First-principles data

## TlLuS2 in R-3m
r2SCAN results
electric field gradient (EFG) Vzz at sulfur nuclei: 1.03 ×10²¹ V/m²
EFG asymmetry parameter η at the S site: 0.00
S quadrupolar coupling constant CQ (absolute value): 1.73 MHz
S NQR frequency ν_NQR (highest line): 0.867 MHz

## Ag9Ge2O8(NO3) in P1
r2SCAN results
electric field gradient (EFG) Vzz at nitrogen nuclei: -1.40 ×10²¹ V/m²
EFG asymmetry parameter η at the N site: 0.05
N quadrupolar coupling constant CQ (absolute value): 0.692 MHz
N NQR frequency ν_NQR (highest line): 0.528 MHz

## NbNiTeSe in Pmna
r²SCAN+rVV10 results
electric field gradient (EFG) Vzz at nickel nuclei: -2.09 ×10²¹ V/m²
EFG asymmetry parameter η at the Ni site: 0.81
Ni quadrupolar coupling constant CQ (absolute value): 8.19 MHz
Ni NQR frequency ν_NQR (highest line): 4.52 MHz
electric field gradient (EFG) Vzz at niobium nuclei: 7.35 ×10²¹ V/m²
EFG asymmetry parameter η at the Nb site: 0.33

## PdCuZn2 in Pmmn
r2SCAN results
electric field gradient (EFG) Vzz at palladium nuclei: 0.91 ×10²¹ V/m²
EFG asymmetry parameter η at the Pd site: 0.86
Pd quadrupolar coupling constant CQ (absolute value): 14.5 MHz
Pd NQR frequency ν_NQR (highest line): 3.92 MHz
electric field gradient (EFG) Vzz at copper nuclei: -1.56 ×10²¹ V/m²
EFG asymmetry parameter η at the Cu site: 0.87

## Sc2TiCu in P4/mmm
r2SCAN results
electric field gradient (EFG) Vzz at scandium nuclei: -0.80 ×10²¹ V/m²
EFG asymmetry parameter η at the Sc site: 0.00
Sc quadrupolar coupling constant CQ (absolute value): 4.26 MHz
Sc NQR frequency ν_NQR (highest line): 0.913 MHz
electric field gradient (EFG) Vzz at titanium nuclei: -0.67 ×10²¹ V/m²
EFG asymmetry parameter η at the Ti site: 0.00

## MgCu4Sb in F-43m
r2SCAN results
electric field gradient (EFG) Vzz at magnesium nuclei: 0.00 ×10²¹ V/m²
electric field gradient (EFG) Vzz at copper nuclei: -7.33 ×10²¹ V/m²
EFG asymmetry parameter η at the Cu site: 0.00
Cu quadrupolar coupling constant CQ (absolute value): 39.0 MHz
Cu NQR frequency ν_NQR (highest line): 19.5 MHz
electric field gradient (EFG) Vzz at antimony nuclei: 0.00 ×10²¹ V/m²

## Sc2TiGa9 in P4/mmm
r2SCAN results
electric field gradient (EFG) Vzz at scandium nuclei: 0.50 ×10²¹ V/m²
EFG asymmetry parameter η at the Sc site: 0.00
Sc quadrupolar coupling constant CQ (absolute value): 2.65 MHz
Sc NQR frequency ν_NQR (highest line): 0.567 MHz
electric field gradient (EFG) Vzz at titanium nuclei: -0.97 ×10²¹ V/m²
EFG asymmetry parameter η at the Ti site: 0.00

## YPtGa4 in P-1
r2SCAN results
electric field gradient (EFG) Vzz at yttrium nuclei: 1.87 ×10²¹ V/m²
EFG asymmetry parameter η at the Y site: 0.96

## LaHo3S6 in P2_1/m
r2SCAN results
electric field gradient (EFG) Vzz at lanthanum nuclei: -3.73 ×10²¹ V/m²
EFG asymmetry parameter η at the La site: 0.40
La quadrupolar coupling constant CQ (absolute value): 18.6 MHz
La NQR frequency ν_NQR (highest line): 3.92 MHz

## ordered Mg0.5Hg0.5O in C2/c
r2SCAN results
electric field gradient (EFG) Vzz at magnesium nuclei: -1.25 ×10²¹ V/m²
EFG asymmetry parameter η at the Mg site: 0.98
Mg quadrupolar coupling constant CQ (absolute value): 6.01 MHz
Mg NQR frequency ν_NQR (highest line): 1.60 MHz
electric field gradient (EFG) Vzz at oxygen nuclei: 12.9 ×10²¹ V/m²
EFG asymmetry parameter η at the O site: 0.05

## Sc6Ni5Zn in Cmmm
r2SCAN results
electric field gradient (EFG) Vzz at zinc nuclei: -0.56 ×10²¹ V/m²
EFG asymmetry parameter η at the Zn site: 0.34
Zn quadrupolar coupling constant CQ (absolute value): 1.66 MHz
Zn NQR frequency ν_NQR (highest line): 0.488 MHz

## C5H11NO in Fdd2
r²SCAN+rVV10 results
electric field gradient (EFG) Vzz at oxygen nuclei: 15.3 ×10²¹ V/m²
EFG asymmetry parameter η at the O site: 0.94
O quadrupolar coupling constant CQ (absolute value): 9.50 MHz
O NQR frequency ν_NQR (highest line): 2.54 MHz
electric field gradient (EFG) Vzz at nitrogen nuclei: -8.81 ×10²¹ V/m²
EFG asymmetry parameter η at the N site: 0.31